Relaxed structures from a DFT study of interstitial H near the interface of GeO2 on Ge(111)

They can include metastable forms and reference structures, such as a clean host or a free molecule. Learned potentials proposed many of the starting structures, and made any amorphous part.

A periodic cell (Ge119H5O64, charge +1), relaxed in HSE06:
188
Lattice="12.0419 0 0 -2.007 10.4286 0 0.332 0.7601 27.855" pbc="T T T"
Ge 4.209 0.206 0.812
Ge 6.187 3.683 0.821
Ge 4.109 7.221 0.872
Ge 11.921 0.299 0.994
Ge 2.095 3.625 0.956
Ge -0.012 7.157 0.984
Ge 10.101 3.752 1.135
Ge 8.141 0.238 1.179
Ge 8.177 7.27 1.219
Ge 0.028 9.56 1.489
Ge 4.156 2.525 1.639
Ge 2.092 6.024 1.604
Ge 6.097 6.029 1.621
Ge 0.068 2.576 1.837
Ge 4.093 9.466 1.802
Ge 8.097 2.575 1.861
Ge 10.109 6.03 1.987
Ge 8.084 9.527 2.053
Ge 4.129 2.535 4.127
Ge 2.084 6.024 4.097
Ge 6.104 6.013 4.117
Ge 0.076 9.533 4.053
Ge 4.101 9.501 4.242
Ge 0.094 2.561 4.27
Ge 8.098 2.583 4.296
Ge 10.123 6.02 4.394
Ge 8.112 9.513 4.439
Ge 4.084 4.862 4.938
Ge 2.112 1.386 4.991
Ge 6.093 1.392 5.047
Ge 2.053 8.343 4.962
Ge 10.111 1.434 5.101
Ge 0.127 4.872 5.068
Ge 8.058 4.895 5.097
Ge 6.073 8.297 5.061
Ge 10.162 8.368 5.093
Ge 4.082 4.859 7.405
Ge 2.07 8.341 7.448
Ge 2.106 1.387 7.468
Ge 6.104 1.401 7.494
Ge 10.114 1.427 7.529
Ge 0.12 4.861 7.508
Ge 8.066 4.889 7.544
Ge 6.079 8.312 7.507
Ge 10.138 8.356 7.549
Ge 4.103 0.234 8.284
Ge 12.118 0.259 8.313
Ge 2.12 3.699 8.321
Ge 6.041 3.716 8.317
Ge 10.106 3.756 8.29
Ge 4.058 7.149 8.283
Ge 0.092 7.167 8.32
Ge 6.1 10.647 8.277
Ge 8.09 7.203 8.358
Ge 10.099 3.764 10.723
Ge 4.072 7.137 10.747
Ge 6.118 10.65 10.72
Ge 2.122 10.665 10.737
Ge 2.128 3.71 10.798
Ge 6.029 3.71 10.777
Ge 0.084 7.158 10.761
Ge 8.077 7.201 10.832
Ge 10.108 10.697 10.762
Ge 8.072 2.565 11.43
Ge 0.094 9.502 11.438
Ge 0.062 2.616 11.518
Ge 4.117 9.457 11.499
Ge 10.096 6.056 11.615
Ge 8.106 9.531 11.634
Ge 4.076 2.501 11.726
Ge 2.073 6.024 11.662
Ge 6.048 6.005 11.662
Ge 8.078 2.591 13.83
Ge 0.1 9.455 13.835
Ge 0.049 2.638 13.948
Ge 4.166 9.428 13.93
Ge 10.058 6.039 14.074
Ge 8.123 9.533 14.118
Ge 6.051 5.942 14.166
Ge 2.012 6.052 14.161
Ge 4.058 2.358 14.272
Ge 1.873 1.258 14.746
Ge 10.057 1.508 14.675
Ge 6.244 1.273 14.75
Ge 8.09 4.801 14.816
Ge 10.182 8.381 14.776
Ge 2.111 8.458 14.786
Ge 3.96 4.722 14.88
Ge -0.02 4.897 14.939
Ge 6.138 8.294 14.877
O 6.869 0.767 16.343
H 8.224 4.652 16.327
O 1.231 1.029 16.402
O 9.913 2.099 16.352
O 10.603 8.554 16.519
O 2.147 8.976 16.52
O 6.37 8.31 16.667
O 3.666 4.609 16.849
H 3.816 5.572 17.147
Ge -1.324 10.083 17.34
Ge 0.181 5.271 17.382
O 3.996 7.048 17.437
O 1.367 6.549 17.523
O 6.266 5.615 17.732
Ge 2.441 7.849 17.809
Ge 10.16 1.458 17.937
Ge 5.696 7.26 17.866
O 9.106 10.426 17.918
Ge 6.989 1.27 17.989
O 6.323 2.884 18.025
O 1.136 3.952 18.102
Ge 2.837 3.828 18.297
O 10.879 5.841 18.33
O 3.222 2.15 18.41
O 8.594 1.182 18.641
O -0.13 9.97 18.611
O 11.015 2.691 18.811
Ge 6.824 4.349 18.804
O 8.547 4.415 18.926
O 4.057 10.532 18.856
O 8.568 7.22 19.297
Ge 9.541 5.768 19.423
O 2.475 8.389 19.446
Ge 2.474 0.94 19.473
O 5.852 7.835 19.483
O 3.487 4.809 19.573
Ge 3.111 9.871 20.135
Ge 7.385 7.971 20.343
O 1.17 1.58 20.398
Ge 11.78 2.56 20.375
O 6.151 4.354 20.408
O 7.695 9.667 20.412
O 1.759 10.894 20.521
O 0.277 4.092 20.966
Ge 4.516 4.584 20.974
O 9.974 5.613 21.084
O 10.509 1.903 21.361
O 4.042 9.624 21.56
O 0.464 6.757 21.696
Ge 7.923 10.744 21.757
O 3.962 3.236 21.911
Ge -0.55 5.325 21.903
O 4.558 6.03 21.919
O 7.243 7.114 21.857
O 0.257 9.54 22.593
O 9.236 9.986 22.616
O 6.428 10.885 22.621
Ge 5.895 6.649 22.867
Ge 0.829 7.922 22.925
Ge 3.904 9.044 23.203
H 11.242 4.924 23.334
O 2.525 7.983 23.271
O 2.068 1.823 23.412
H 8.595 0.699 23.542
Ge 3.371 2.97 23.527
O 5.275 8.069 23.649
O 6.358 5.42 24.045
Ge 0.044 10.602 23.968
O 2.758 4.454 24.204
O -0.096 7.468 24.334
Ge 9.172 9.788 24.327
O 3.975 10.336 24.372
O 4.628 2.389 24.596
O 8.747 8.132 24.559
O -1.333 10.26 24.948
O 7.983 10.886 24.97
O 1.304 10.322 25.14
Ge 4.795 0.784 25.298
O 9.97 3.109 25.755
Ge 2.91 5.077 25.823
Ge 6.161 5.474 25.794
Ge 0.414 6.784 25.836
O -0.158 5.14 25.906
O 9.196 5.766 25.896
O 2.14 6.633 25.935
Ge 8.476 7.33 26.061
O 4.509 5.525 26.284
O 6.777 7.026 26.307
Ge 10.118 1.486 26.372
Ge 10.338 4.614 26.571
O 6.817 4.269 26.891
O 5.162 0.919 26.977
O 2.341 3.99 27.054
O -0.144 7.799 27.113
O 11.656 1.323 27.181
H 4.423 8.138 27.21
O 8.707 1.015 27.27
O 8.929 8.376 27.358

A periodic cell (Ge119H5O64, net moment 1 μB), relaxed in HSE06:
188
Lattice="12.0419 0 0 -2.007 10.4286 0 0.332 0.7601 27.855" pbc="T T T"
Ge 4.246 0.182 0.835
Ge 6.231 3.67 0.791
Ge 4.155 7.211 0.856
Ge 11.966 0.289 0.98
Ge 2.145 3.607 0.96
Ge 0.034 7.139 0.979
Ge 10.139 3.732 1.129
Ge 8.177 0.229 1.174
Ge 8.224 7.258 1.197
Ge 0.068 9.546 1.478
Ge 4.209 2.513 1.636
Ge 2.142 6.01 1.591
Ge 6.145 6.017 1.6
Ge 0.112 2.565 1.826
Ge 4.14 9.451 1.805
Ge 8.133 2.566 1.851
Ge 10.152 6.016 1.973
Ge 8.127 9.519 2.03
Ge 0.132 9.542 4.024
Ge 4.187 2.54 4.117
Ge 2.136 6.023 4.081
Ge 6.158 6.018 4.1
Ge 4.159 9.501 4.233
Ge 0.143 2.566 4.253
Ge 8.145 2.591 4.28
Ge 10.173 6.026 4.377
Ge 8.165 9.522 4.413
Ge 4.14 4.869 4.926
Ge 2.107 8.347 4.93
Ge 2.164 1.395 4.967
Ge 6.149 1.394 5.032
Ge 6.132 8.305 5.045
Ge 10.16 1.443 5.079
Ge 0.174 4.877 5.054
Ge 8.112 4.902 5.085
Ge 10.221 8.385 5.051
Ge 2.16 1.41 7.439
Ge 4.142 4.879 7.391
Ge 2.129 8.36 7.405
Ge 6.162 1.419 7.471
Ge 10.166 1.45 7.505
Ge 0.167 4.878 7.494
Ge 8.126 4.911 7.528
Ge 6.146 8.339 7.485
Ge 10.21 8.395 7.494
Ge 4.157 0.251 8.239
Ge 4.119 7.179 8.242
Ge 8.165 0.245 8.267
Ge 0.13 0.29 8.287
Ge 2.172 3.72 8.295
Ge 6.105 3.731 8.298
Ge 10.156 3.769 8.293
Ge 0.149 7.197 8.273
Ge 8.177 7.243 8.297
Ge 0.127 0.32 10.738
Ge 10.144 3.782 10.735
Ge 0.151 7.202 10.704
Ge 4.143 7.179 10.695
Ge 8.182 7.262 10.749
Ge 2.174 10.709 10.68
Ge 6.173 10.69 10.714
Ge 2.187 3.747 10.765
Ge 6.091 3.741 10.752
Ge 0.148 9.548 11.381
Ge 8.11 2.591 11.481
Ge 0.128 2.661 11.525
Ge 6.166 6.073 11.526
Ge 4.159 9.497 11.451
Ge 2.137 6.07 11.591
Ge 10.175 6.095 11.564
Ge 8.17 9.573 11.614
Ge 4.129 2.537 11.689
Ge 0.162 9.527 13.772
Ge 8.096 2.613 13.908
Ge 4.196 9.486 13.877
Ge 0.129 2.702 13.97
Ge 6.185 6.026 13.975
Ge 10.174 6.079 14.016
Ge 2.177 6.072 14.064
Ge 8.185 9.591 14.107
Ge 4.106 2.509 14.215
Ge 1.968 1.319 14.741
Ge 10.129 1.572 14.668
Ge 10.256 8.424 14.711
Ge 2.144 8.46 14.69
Ge 6.186 1.301 14.769
Ge 4.18 4.877 14.801
Ge 8.179 4.887 14.756
Ge 6.17 8.342 14.776
Ge 0.131 5.001 14.898
H 8.263 4.848 16.274
O 6.392 0.645 16.43
O 1.376 1.014 16.407
O 10 2.142 16.357
O -1.33 8.56 16.448
O 2.004 8.885 16.437
O 6.241 8.356 16.575
O 3.448 4.368 17.224
H 3.655 5.318 17.342
Ge -1.267 10.076 17.299
Ge 0.116 5.395 17.359
O 3.879 7.009 17.404
O 6.261 5.699 17.632
O 6.682 3.031 17.655
Ge 5.577 7.292 17.764
Ge 2.375 7.867 17.79
O 9.116 10.367 17.77
Ge 6.894 1.329 17.938
Ge 10.107 1.343 17.888
O 10.543 5.769 17.933
O 1.16 6.668 17.989
O 0.8 4.011 18.22
O 8.507 0.867 18.373
Ge 2.484 3.839 18.587
Ge 6.751 4.409 18.696
O -0.235 9.922 18.696
O 2.855 2.163 18.778
O 10.775 2.516 18.969
O 8.384 4.575 19.239
O 8.519 7.4 19.163
O 5.889 0.838 19.251
Ge 9.474 5.934 19.29
O 2.667 8.643 19.294
O 5.762 7.89 19.38
Ge 2.218 0.843 19.719
O 2.985 4.793 19.965
O 5.796 4.163 20.115
Ge 7.293 8.023 20.237
Ge 3.045 10.083 20.182
O 7.517 9.726 20.446
Ge 11.527 2.435 20.53
O 0.816 1.312 20.623
O 1.541 10.779 20.716
O 10.174 6.006 20.857
O 0.107 3.962 21.048
Ge 4.35 4.522 20.999
O 10.233 1.91 21.569
O 3.996 9.673 21.565
O 7.213 7.06 21.703
Ge -0.582 5.367 21.837
O 0.669 6.612 21.767
O 4.58 5.96 21.934
Ge 7.747 10.696 21.866
O 4.074 3.144 22.02
O 0.224 9.414 22.636
O 9.136 9.936 22.602
Ge 5.931 6.617 22.809
O 6.29 10.723 22.802
Ge 0.912 7.837 22.961
H 10.962 5.05 23.224
Ge 3.962 9.051 23.189
O 2.591 7.982 23.339
O 2.099 1.733 23.434
Ge 3.386 2.893 23.584
O 5.335 8.052 23.584
H 6.488 10.945 23.722
O 6.46 5.43 24.009
Ge 0.068 10.511 23.985
O 2.745 4.384 24.224
Ge 9.175 9.732 24.309
O -0.043 7.379 24.352
O 4.011 10.294 24.418
O 8.776 8.069 24.536
O 4.612 2.334 24.701
O -1.337 10.207 24.937
O 7.994 10.812 25
O 1.321 10.24 25.166
Ge 4.809 0.71 25.336
O 10.012 3.071 25.733
Ge 2.955 5.033 25.823
Ge 6.218 5.452 25.753
O 9.261 5.732 25.883
Ge 0.46 6.725 25.861
O -0.095 5.076 25.951
O 2.186 6.585 25.979
Ge 8.528 7.29 26.052
O 4.562 5.513 26.213
O 6.831 6.989 26.315
Ge 10.155 1.453 26.365
Ge 10.38 4.566 26.569
O 6.856 4.242 26.86
O 5.2 0.821 27.009
O 2.429 3.94 27.065
O -0.106 7.766 27.113
O 11.699 1.314 27.167
H 4.469 8.132 27.195
O 8.735 1.015 27.265
O 8.981 8.354 27.334

A periodic cell (Ge119H5O64, charge -1), relaxed in HSE06:
188
Lattice="12.0419 0 0 -2.007 10.4286 0 0.332 0.7601 27.855" pbc="T T T"
Ge 6.238 3.677 0.781
Ge 4.244 0.156 0.86
Ge 4.16 7.214 0.858
Ge 11.964 0.288 0.977
Ge 2.153 3.608 0.953
Ge 0.038 7.135 0.973
Ge 10.142 3.73 1.122
Ge 8.172 0.232 1.172
Ge 8.229 7.259 1.197
Ge 0.061 9.54 1.485
Ge 4.217 2.507 1.619
Ge 2.147 6.009 1.589
Ge 6.149 6.019 1.603
Ge 0.117 2.566 1.818
Ge 8.134 2.568 1.848
Ge 4.146 9.446 1.825
Ge 10.156 6.013 1.97
Ge 8.123 9.521 2.026
Ge 0.133 9.541 4.022
Ge 4.193 2.538 4.104
Ge 2.14 6.022 4.076
Ge 6.162 6.017 4.101
Ge 0.146 2.566 4.245
Ge 4.167 9.498 4.246
Ge 8.148 2.593 4.275
Ge 10.177 6.027 4.372
Ge 8.165 9.524 4.407
Ge 4.143 4.866 4.922
Ge 2.108 8.345 4.925
Ge 2.167 1.396 4.96
Ge 6.152 1.395 5.03
Ge 6.139 8.303 5.05
Ge 10.223 8.388 5.042
Ge 10.163 1.445 5.075
Ge 0.177 4.877 5.051
Ge 8.117 4.901 5.085
Ge 2.163 1.414 7.43
Ge 4.143 4.88 7.387
Ge 2.128 8.36 7.394
Ge 6.162 1.421 7.466
Ge 10.167 1.452 7.5
Ge 0.168 4.879 7.489
Ge 8.129 4.912 7.528
Ge 6.149 8.338 7.486
Ge 10.212 8.4 7.479
Ge 4.155 0.249 8.23
Ge 4.116 7.184 8.236
Ge 8.166 0.247 8.261
Ge 0.132 0.294 8.283
Ge 2.171 3.721 8.293
Ge 6.106 3.731 8.296
Ge 10.159 3.768 8.294
Ge 0.147 7.2 8.261
Ge 8.188 7.248 8.287
Ge 0.13 0.327 10.735
Ge 4.179 0.292 10.668
Ge 6.083 3.748 10.746
Ge 10.146 3.781 10.737
Ge 0.153 7.202 10.69
Ge 4.137 7.18 10.684
Ge 8.185 7.265 10.734
Ge 6.17 10.693 10.707
Ge 2.193 3.756 10.76
Ge 0.15 9.549 11.368
Ge 4.152 9.502 11.436
Ge 8.104 2.595 11.474
Ge 0.136 2.667 11.533
Ge 6.173 6.087 11.504
Ge 2.129 6.076 11.591
Ge 10.179 6.098 11.552
Ge 8.171 9.575 11.601
Ge 4.126 2.539 11.696
Ge 0.171 9.529 13.761
Ge 8.076 2.617 13.902
Ge 6.101 5.995 13.933
Ge 4.188 9.5 13.862
Ge 0.142 2.704 13.986
Ge 10.171 6.07 14.004
Ge 2.274 6.022 14.053
Ge 8.175 9.593 14.094
Ge 4.099 2.621 14.217
Ge 10.121 1.581 14.639
Ge 2.147 8.419 14.644
Ge 2.003 1.324 14.736
Ge 6.135 1.321 14.743
Ge 8.144 4.914 14.702
Ge 6.159 8.32 14.722
Ge 10.255 8.42 14.676
Ge 0.164 5.032 14.867
Ge 4.216 4.92 15.126
H 8.233 4.861 16.221
O 9.976 2.137 16.338
O 6.343 0.678 16.419
O 1.389 0.972 16.396
O -1.344 8.534 16.424
O 2.018 8.868 16.398
O 6.189 8.382 16.53
Ge 0.132 5.419 17.349
Ge -1.288 10.048 17.276
O 3.871 6.999 17.481
O 6.715 3.062 17.644
H 3.726 5.293 17.616
O 6.348 5.763 17.63
O 3.702 4.322 17.696
Ge 5.578 7.316 17.74
O 9.083 10.34 17.719
Ge 2.368 7.885 17.774
Ge 10.083 1.321 17.855
Ge 6.872 1.354 17.918
O 10.548 5.745 17.945
O 1.145 6.701 18.021
O 0.835 4.05 18.22
O 8.48 0.865 18.354
Ge 6.736 4.438 18.684
O -0.317 9.866 18.721
O 2.715 2.094 18.795
Ge 2.454 3.802 18.776
O 10.789 2.471 18.943
O 8.555 7.433 19.172
O 5.865 0.898 19.252
O 8.356 4.603 19.288
Ge 9.473 5.939 19.29
O 2.636 8.7 19.265
O 5.775 7.918 19.358
Ge 2.135 0.776 19.753
O 5.752 4.199 20.083
Ge 7.299 8.039 20.216
Ge 3.018 10.127 20.163
O 2.824 4.551 20.321
O 7.492 9.746 20.434
Ge 11.482 2.4 20.528
O 0.745 1.251 20.686
O 1.503 10.777 20.729
O 10.171 6.018 20.863
O 0.057 3.933 21.032
Ge 4.377 4.478 21.084
O 3.98 9.702 21.542
O 10.165 1.921 21.562
O 7.217 7.091 21.696
Ge -0.595 5.349 21.829
O 0.669 6.585 21.766
O 4.586 5.98 21.925
Ge 7.7 10.702 21.861
O 4.388 3.139 22.201
O 0.184 9.391 22.614
O 9.094 9.944 22.59
Ge 5.935 6.641 22.796
O 6.254 10.718 22.815
Ge 0.902 7.826 22.942
H 10.964 5.037 23.223
Ge 3.953 9.067 23.157
O 2.581 7.999 23.309
O 2.21 1.728 23.37
Ge 3.486 2.88 23.645
O 5.323 8.071 23.57
H 6.463 10.921 23.736
Ge 0.085 10.518 23.942
O 6.47 5.459 24.003
O 2.788 4.371 24.226
O -0.043 7.38 24.345
Ge 9.178 9.76 24.293
O 3.993 10.304 24.395
O 8.842 8.085 24.539
O 4.589 2.32 24.879
O -1.344 10.308 24.885
O 7.978 10.803 25.009
O 1.31 10.198 25.142
Ge 2.792 11.081 25.378
O 10.016 3.074 25.723
Ge 6.233 5.482 25.746
Ge 2.977 5.044 25.818
Ge 0.468 6.723 25.849
O -0.086 5.074 25.942
O 9.273 5.739 25.878
O 2.195 6.591 25.952
Ge 8.557 7.305 26.047
O 4.577 5.544 26.214
O 6.854 7.02 26.295
Ge 10.147 1.457 26.363
Ge 10.388 4.567 26.563
O 6.87 4.267 26.848
O 3.194 11.085 27.049
O 2.438 3.954 27.056
O -0.097 7.762 27.104
O 11.689 1.31 27.164
H 4.479 8.142 27.198
O 8.72 1.034 27.26
O 9 8.362 27.337

A periodic cell (Ge238H9O128, charge +1), relaxed in HSE06:
375
Lattice="10.0349 10.4286 0 -14.0489 10.4286 0 0.332 0.7601 27.855" pbc="T T T"
Ge -9.849 10.627 0.815
Ge 2.189 10.631 0.806
Ge -7.866 14.103 0.828
Ge 4.177 14.107 0.824
Ge -7.94 7.213 0.877
Ge 4.102 7.212 0.877
Ge -0.125 0.29 1.001
Ge 2.092 3.617 0.96
Ge -0.015 7.146 0.988
Ge -2.136 10.718 0.996
Ge 0.087 14.045 0.954
Ge -2.023 17.572 0.991
Ge -1.943 3.743 1.136
Ge -3.952 14.171 1.137
Ge -3.871 7.263 1.221
Ge -5.916 10.655 1.184
Ge 6.128 10.657 1.181
Ge -5.879 17.69 1.224
Ge -12.013 9.549 1.491
Ge 0.026 9.552 1.488
Ge -5.943 6.024 1.626
Ge 2.094 6.016 1.609
Ge -9.89 12.948 1.645
Ge 2.153 12.949 1.643
Ge 0.088 16.445 1.609
Ge -7.951 16.451 1.628
Ge 0.073 2.569 1.841
Ge -7.951 9.46 1.81
Ge 4.09 9.463 1.801
Ge -1.934 12.997 1.836
Ge -5.948 12.995 1.867
Ge 6.094 12.998 1.863
Ge -1.931 6.024 1.992
Ge -3.939 16.451 1.995
Ge -3.956 9.522 2.06
Ge 8.086 9.522 2.06
Ge -5.94 6.013 4.123
Ge 2.082 6.019 4.101
Ge -11.967 9.527 4.059
Ge 0.073 9.529 4.055
Ge -9.922 12.961 4.134
Ge 2.12 12.963 4.131
Ge -7.947 16.439 4.125
Ge 0.075 16.448 4.103
Ge 4.098 9.5 4.242
Ge 0.092 2.557 4.274
Ge -7.943 9.497 4.25
Ge -5.951 13.006 4.301
Ge -1.915 12.985 4.27
Ge 6.091 13.009 4.297
Ge -1.92 6.017 4.398
Ge -3.932 9.509 4.446
Ge 8.111 9.51 4.446
Ge -3.929 16.444 4.401
Ge 4.09 4.863 4.945
Ge 2.083 15.293 4.944
Ge -9.982 8.34 4.971
Ge 2.06 8.341 4.962
Ge -11.932 11.813 4.996
Ge 0.109 11.815 4.994
Ge 4.092 11.823 5.048
Ge -3.977 4.894 5.101
Ge 0.13 4.871 5.071
Ge -5.963 8.298 5.072
Ge 6.078 8.299 5.067
Ge -1.875 8.368 5.097
Ge -7.95 11.821 5.053
Ge -3.931 11.861 5.106
Ge 8.109 11.862 5.105
Ge -5.986 15.32 5.105
Ge -1.878 15.299 5.071
Ge -3.881 18.795 5.098
Ge 4.082 4.86 7.412
Ge 2.07 8.339 7.447
Ge 2.075 15.291 7.412
Ge -3.975 4.893 7.547
Ge 0.119 4.861 7.512
Ge -9.97 8.339 7.46
Ge -5.964 8.313 7.519
Ge 6.079 8.315 7.514
Ge -11.941 11.814 7.475
Ge -7.943 11.829 7.5
Ge 0.099 11.818 7.472
Ge 4.098 11.834 7.494
Ge -3.932 11.855 7.534
Ge 8.108 11.857 7.532
Ge -1.887 15.29 7.511
Ge -1.906 8.355 7.554
Ge -5.982 15.317 7.551
Ge -3.908 18.783 7.556
Ge 0.082 0.261 8.315
Ge 2.126 3.702 8.325
Ge -1.93 3.759 8.294
Ge -7.976 7.152 8.3
Ge 0.098 7.17 8.322
Ge 4.064 7.154 8.287
Ge -9.937 10.664 8.291
Ge -5.932 10.651 8.285
Ge -1.922 10.689 8.318
Ge 2.104 10.662 8.275
Ge 6.107 10.653 8.279
Ge -8.001 14.147 8.323
Ge 0.118 14.135 8.326
Ge -3.935 14.186 8.295
Ge 4.044 14.152 8.32
Ge -1.907 17.596 8.331
Ge -3.946 7.206 8.372
Ge -5.951 17.634 8.364
Ge -1.945 3.77 10.728
Ge -9.913 10.665 10.744
Ge -5.918 10.652 10.729
Ge 2.127 10.669 10.723
Ge 6.12 10.658 10.722
Ge -3.945 14.195 10.729
Ge 2.13 3.714 10.802
Ge -7.967 7.138 10.766
Ge 4.074 7.145 10.753
Ge -3.973 7.201 10.848
Ge 0.084 7.162 10.763
Ge -1.929 10.7 10.767
Ge 10.112 10.699 10.763
Ge -8.017 14.14 10.784
Ge 0.127 14.15 10.801
Ge 4.022 14.149 10.778
Ge -5.965 17.632 10.838
Ge -1.908 17.58 10.774
Ge -11.939 9.505 11.432
Ge 0.109 9.51 11.432
Ge -5.965 13 11.434
Ge 6.071 13.004 11.433
Ge 0.069 2.621 11.517
Ge -7.91 9.463 11.512
Ge 4.126 9.469 11.498
Ge -1.93 13.051 11.52
Ge -1.939 6.065 11.623
Ge -3.922 9.536 11.648
Ge 8.114 9.538 11.634
Ge -3.938 16.488 11.625
Ge -5.989 6.008 11.697
Ge 2.08 6.033 11.663
Ge -9.964 12.935 11.732
Ge 2.082 12.93 11.707
Ge -7.99 16.441 11.661
Ge 0.084 16.458 11.702
Ge -11.941 9.466 13.826
Ge 0.102 9.478 13.828
Ge -5.967 13.027 13.835
Ge 6.063 13.031 13.834
Ge 0.053 2.65 13.947
Ge -7.865 9.427 13.943
Ge 4.167 9.454 13.929
Ge -1.933 13.082 13.949
Ge -1.991 6.054 14.082
Ge 8.128 9.545 14.118
Ge -3.918 9.55 14.135
Ge -3.977 16.464 14.085
Ge -6.023 5.938 14.205
Ge 2.012 6.069 14.161
Ge 2.06 12.861 14.23
Ge -7.996 16.384 14.165
Ge 0.027 16.498 14.205
Ge -9.982 12.794 14.28
Ge -12.166 11.698 14.74
Ge -0.083 11.718 14.737
Ge 4.219 11.733 14.745
Ge -3.965 11.962 14.671
Ge 8.056 11.954 14.668
Ge -3.954 4.819 14.817
Ge -1.844 8.403 14.777
Ge -9.93 8.488 14.793
Ge 2.118 8.479 14.775
Ge -7.788 11.704 14.753
Ge -5.949 15.243 14.812
Ge -3.858 18.815 14.766
Ge 3.965 4.735 14.873
Ge -0.015 4.915 14.933
Ge -5.882 8.291 14.899
Ge 6.143 8.312 14.871
Ge 1.942 15.169 15.036
Ge -2.001 15.337 14.956
H -3.795 4.652 16.324
O -7.16 11.21 16.349
O 4.847 11.219 16.338
O 7.921 12.542 16.348
O -4.112 12.566 16.345
H -5.829 15.096 16.325
O -12.819 11.47 16.393
O -0.729 11.486 16.393
O -1.396 8.587 16.512
O 2.161 8.992 16.511
O -9.913 9.063 16.503
O -3.462 18.999 16.511
O -5.633 8.286 16.677
O 6.373 8.317 16.663
O 3.666 4.621 16.843
O 1.736 14.746 16.755
H 3.812 5.586 17.14
O -8.066 7.16 17.333
Ge -1.286 10.118 17.336
Ge -3.33 20.523 17.332
Ge 0.182 5.285 17.377
O 3.998 7.054 17.432
Ge -1.786 15.727 17.393
O -0.754 17.131 17.423
O 1.372 6.562 17.5
O -5.77 5.615 17.708
O -7.781 16.047 17.727
Ge -6.409 7.235 17.833
Ge -9.596 7.887 17.761
Ge 2.443 7.862 17.799
Ge 5.699 7.264 17.859
O 9.111 10.442 17.922
O -2.911 10.455 17.889
Ge -3.856 11.92 17.927
Ge 8.151 11.897 17.933
Ge -7.036 11.709 17.995
Ge 4.971 11.703 17.99
O -7.726 13.315 18.032
O 1.136 3.968 18.105
O 4.308 13.308 18.058
Ge 0.924 14.304 18.213
O -0.801 14.496 18.175
Ge 2.838 3.836 18.288
O -1.149 5.856 18.341
O -3.178 16.257 18.308
O -10.827 12.587 18.394
O 1.203 12.611 18.512
O -12.178 9.981 18.608
O -0.115 10.001 18.623
O 6.585 11.603 18.627
O -5.424 11.654 18.634
O -1.034 2.701 18.817
O -2.978 13.136 18.806
Ge -7.221 14.782 18.802
Ge 4.807 14.794 18.795
O -3.497 4.423 18.892
O -7.936 10.547 18.891
O 4.059 10.524 18.861
O -5.5 14.84 18.927
O -3.461 7.232 19.301
O -5.479 17.641 19.302
Ge -2.509 5.769 19.409
O -9.584 8.409 19.414
O 2.475 8.386 19.44
Ge -4.497 16.191 19.413
O -6.218 7.785 19.468
O 5.854 7.828 19.481
Ge -11.568 11.375 19.462
Ge 0.46 11.395 19.521
O 1.557 15.278 19.525
O 3.488 4.808 19.573
Ge -8.929 9.867 20.122
Ge 3.103 9.871 20.136
Ge -4.689 7.956 20.313
Ge -6.664 18.392 20.343
O 1.181 1.594 20.392
Ge -0.257 2.563 20.372
O -4.402 9.659 20.386
O 7.697 9.66 20.409
Ge -2.268 12.974 20.395
O -7.894 14.799 20.408
O 4.181 14.814 20.421
O -10.271 10.908 20.507
O -0.88 11.94 20.465
O 1.75 10.871 20.562
Ge 2.526 15.03 20.944
O 0.28 4.088 20.983
O -1.729 14.487 21.032
Ge -9.531 15.014 20.971
O -2.082 5.587 21.072
O -4.069 16.036 21.076
O -3.589 12.325 21.327
O 8.515 12.323 21.363
O -8.022 9.603 21.563
O 4.047 9.604 21.554
O 0.442 6.76 21.697
Ge -4.161 10.736 21.726
O -1.54 17.17 21.711
O -4.803 7.126 21.849
Ge 7.927 10.737 21.752
Ge -0.568 5.323 21.899
O 4.551 6.026 21.925
O -10.075 13.663 21.913
O 1.966 13.679 21.89
Ge -2.566 15.745 21.919
O 2.549 16.45 21.937
O -6.814 17.55 21.865
O 0.225 9.538 22.592
O -2.849 9.98 22.593
O 9.235 9.973 22.615
O -5.645 10.882 22.611
O 6.434 10.881 22.619
O -1.741 19.958 22.598
Ge -6.142 6.648 22.862
Ge 5.886 6.651 22.871
Ge 0.808 7.925 22.923
Ge -1.173 18.337 22.934
Ge -8.138 9.03 23.205
Ge 3.891 9.04 23.198
H -0.823 4.931 23.332
O -9.518 7.97 23.303
O 2.504 7.988 23.268
O -11.973 12.243 23.408
O 0.068 12.266 23.393
H -2.846 15.377 23.353
H -5.473 11.132 23.528
H 6.596 11.133 23.538
Ge -10.67 13.391 23.524
Ge 1.375 13.412 23.501
O -6.765 8.063 23.656
O 5.255 8.061 23.661
O -5.664 5.428 24.049
Ge -11.994 10.594 23.968
Ge 0.03 10.62 23.952
O -7.695 15.85 24.05
O 2.761 4.443 24.207
O 0.755 14.885 24.201
O -0.105 7.465 24.34
Ge -2.89 9.794 24.303
O -2.103 17.894 24.347
Ge -4.877 20.211 24.325
O -8.071 10.325 24.377
O 3.958 10.333 24.368
O -3.284 8.133 24.56
O -9.418 12.809 24.599
O 2.62 12.822 24.584
O -5.3 18.555 24.566
O -1.36 10.295 24.919
O -3.341 20.688 24.944
O -4.082 10.876 24.97
O 7.984 10.879 24.973
O 1.282 10.335 25.133
O -10.744 10.322 25.153
Ge -9.254 11.204 25.302
Ge 2.771 11.218 25.288
O -2.074 3.102 25.76
Ge 2.909 5.068 25.825
Ge -5.874 5.479 25.794
Ge 0.413 6.776 25.834
O -4.088 13.527 25.76
Ge 0.91 15.499 25.821
Ge -7.89 15.899 25.799
Ge -1.595 17.199 25.843
O -0.156 5.13 25.907
O -2.84 5.767 25.9
O 2.14 6.624 25.933
O -2.169 15.555 25.908
O -4.855 16.188 25.902
O 0.13 17.049 25.953
Ge -3.559 7.334 26.062
Ge -5.574 17.753 26.067
O 4.507 5.515 26.292
O -5.257 7.028 26.318
O 2.507 15.956 26.282
O -7.273 17.451 26.314
Ge -3.942 11.902 26.372
Ge 8.111 11.907 26.376
Ge -1.703 4.61 26.573
Ge -3.715 15.033 26.574
O -7.232 14.696 26.897
O 4.812 14.701 26.895
O -8.889 11.342 26.982
O 3.138 11.348 26.97
O 2.337 3.982 27.057
O -0.144 7.785 27.117
O 0.344 14.408 27.052
O -2.161 18.206 27.123
O -0.387 1.315 27.186
H -7.625 8.127 27.215
H 4.418 8.121 27.215
O -2.404 11.738 27.183
O -5.352 11.436 27.275
O 6.699 11.435 27.272
O -3.107 8.375 27.364
O -5.122 18.799 27.365
